diamond cubic Si (Fd-3m), (001) surface, 13.7 Å film, hydrogen-capped; GLLB-SC; calculated VBM–CBM gap 1.7 eV [experiment: bulk Si (cubic, Fd-3m): band gap = 1.09 eV (300 K)]
NaLaHfSnO6 (I-4); SevenNet-0 (machine-learned potential); cell volume per atom 13 A^3/atom
LuInScAlO6 (R3), neutral In-on-Al antisite, 40-atom cell; HSE06; calculated width of the largest electronic gap close to EF 5.117 eV; calculated energy separation between the highest filled and lowest empty states 5.117 eV
Pb2ZrTiO6 (Pmm2), point defect v_O^{×} (next to 2 Zr), 30-atom cell; r2SCAN0; calculated energy separation between the highest filled and lowest empty states 2.293 eV
Ag4AlGa3O8 (R-3m); LAK; directional harmonic mean hole mass ⟨1/mh*⟩⁻¹ 0.745 m0
Si6C5Ge (Pmm2); r2SCAN; unit cell dimension a 3.137 angstrom; lattice parameter b 9.814 angstrom; c lattice constant 4.536 angstrom
Zn3SeTe2 (P3m1), (11-20) surface, 4.2 Å film; HSE06@PBE; EA 2.8 eV
zinc-blende AlP (F-43m), (110) surface, 11.7 Å film; TPSS; ionization potential (IP) 5.8 eV
Fe, film with its surfaces parallel to the (111) planes, about 7 Å thick, with Ni for the outermost Fe; PBEsol; density of states within about 0.2 eV of the Fermi energy 1.131 states/eV per atom; spin polarization near EF -25.96 %; maximum local spin moment 2.683 μB
CSi7 (R3m), (11-20) surface, 7.3 Å film; PBEsol; WF 5.0 eV
Zn4S3Se (P3m1); PBEsol; unit cell dimension a 3.831 angstrom; c lattice constant 12.56 angstrom
Cu3Al (Pmmn), (100) surface, 4.2 Å film; PBE; average nearest-neighbour interatomic distance 2.599 angstrom; film thickness measured between the outermost atomic centers 2.193 angstrom; shortest interatomic distance 2.597 angstrom
β-Ga2O3(100) surface (C2/m), 6.0 Å film; PBE+D3; ionization potential (IP) 7.0 eV
Au2AgPd (P-6m2), (11-20) surface, 7.2 Å film; EAM (force field); specific surface energy 1.3 J/m2
Ga2AlPAs2 (I-4m2), point defect Al_P^{×}, under +2% of biaxial strain in the (001) plane (on the ordered crystal's own axes), 30-atom cell; PBE; average outward movement of the atoms coordinating the defect site 0.094 angstrom; maximum host-atom displacement 0.171 angstrom
MoSiC2 (P3m1), point defect v_Si^{×} (site 1 of 2), 32-atom cell, from the pure elements; PBE; energy of formation 5.7 eV